First-principles data

Formula & Symmetry & Case & Method & Remark & Theoretical bandgap [eV] & experimental value \\
\hline
In$_2$AlGaSSe$_3$ & Pm & - & r2SCAN+D3(BJ) & - & 1.32 & - \\
TiFeCuAl & F-43m & (1 1 0)-oriented surface, 4.1 Å slab & DFT-PBEsol & - & 0.00 & - \\
LaPdGe$_2$Si & I4mm & (1 0 0)-oriented surface, 11.1 Å slab & r2SCAN+D3(BJ)-ATM & - & 0.00 & - \\
Pu$_2$Pd$_2$In & P4/mbm & (1 0 0)-oriented surface, 11.1 Å slab & DFT-r2SCAN & not the ground state & 0.00 & - \\
Sc$_2$AlB$_3$N$_6$ & P31m & - & QSGW & - & 4.10 & - \\
KRhF6 & - & (11-20) film, about 8 Å thick, with Br for the outermost F & DFT-HSE06 & doubtful: a missing or small moment may come from starting with too little spin, or none & 1.13 & - \\
Mn$_2$FeSn & F-43m & (1 1 0)-oriented surface, 8.4 Å slab & DFT-HSE06 & - & 0.00 & - \\
TaPd & P4/mmm & (1 0 1)-oriented surface, 11.5 Å slab & DFT-HSE06 & - & 0.00 & - \\
Ag$_2$Sb$_2$SeS$_5$ & Cm & - & DFT-HSE06 & - & 0.00 & - \\
Hf$_3$S$_5$Te & P31m & - & HSE12 & - & 1.72 & - \\
Pt$_7$Sn$_3$ & C2/m & (1 0 0)-oriented surface, 22.8 Å slab & DFT-HSE06 & - & 0.00 & - \\
Ba$_2$VO$_4$ & I4/mmm & (0 0 1)-oriented surface, 13.3 Å slab & DFT-HSE06 & - & 1.96 & - \\
BaMg$_2$FeH$_8$ & P-3m1 & (10-10)-oriented surface, 3.9 Å slab & DFT-HSE06 & - & 3.51 & - \\
AlFeNi2C & P4/mmm & - & rev-vdW-DF2 & - & 0.00 & - \\
Ta$_2$W$_2$O$_{11}$ & R-3m & - & HSE06+D3(BJ) & - & 4.29 & - \\
YTi$_2$Ir$_2$ & I4/mmm & - & DFT-HSE06 & - & 0.00 & - \\
Ga$_2$Al$_3$Sb$_5$ & I-4m2 & (1 0 0)-oriented surface, 6.5 Å slab & DFT (LDA) & doubtful: the gap is so narrow that the bands may be crossed or inverted & 0.07 & - \\
VMo2 & P21/m & (010) surface, 10.9 Å film & HISS & - & 0.00 & - \\
Ca$_2$Pd$_6$Sb$_3$ & P-62m & (10-10)-oriented surface, 13.2 Å slab & DFT-HSE06 & - & 0.00 & - \\
Nb$_3$VO$_{10}$ & P1 & - & LC-ωPBE & - & 8.57 & - \\
Nb2VAu2 & I4/mmm & - & DFT-HSE06 & - & 0.00 & - \\
NbPt$_2$Pd$_6$ & C2/m & (0 0 1)-oriented surface, 5.9 Å slab & HISS & - & 0.00 & - \\
Hf$_5$SSe$_9$ & Cm & sheet, 1-layer & HSEsol & - & 1.30 & - \\
Pb4STeSe2 & P4/mmm, no. 123 & - & r2SCANh & - & 0.81 & - \\
LaNi$_2$Ga & P6$_3$/mmc & (10-10)-oriented surface, 7.2 Å slab & HSEsol & - & 0.00 & - \\
RbAlPH & P6$_3$mc & - & WC & - & 2.13 & - \\
Tl$_3$SeF & P2$_1$/m & (0 1 0)-oriented surface, 8.5 Å slab & HSEsol & - & 2.21 & - \\
In$_3$Ga$_3$P$_2$As$_4$ & C222 & - & DFT-HSE06 & - & 0.99 & - \\
ZnMoN2 & P63/mmc & (11-20) surface, 5.8 Å film & SG4 & doubtful: the gap is so narrow that the bands may be crossed or inverted & 0.02 & - \\
MgCd$_2$STe$_2$ & P3m1 & (11-20)-oriented surface, 4.4 Å slab & HSEsol & - & 3.13 & - \\
MgTiN2 & R-3m & (10-10) surface, 5.2 Å film & DFT-r2SCAN & - & 0.00 & - \\
InGaP$_2$ & P3m1 & (11-20)-oriented surface, 4.0 Å slab & HSE06@PBE & - & 2.60 & InGaP2 (phase not stated): band gap = 1.83 eV (p-type) \\